Task: estimate the HISS result for the N_O defect in monoclinic hafnium oxide [P2_1/c, no. 14] (O site with 4 Hf ligands, mean bond length 2.20 Å, net spin moment 1 μB when the charge is 0 and 0 μB when it is -1, metastable geometry at charge 0) (remark: one charge is never the lowest (negative U); the host also self-traps holes; such values missed their lab check).
Answer: vertical emission energy for radiative capture of a hole by the defect in charge state -1 0.82 eV and E_abs for hole photoemission to the valence band from q = 0 (vertical) 3.52 eV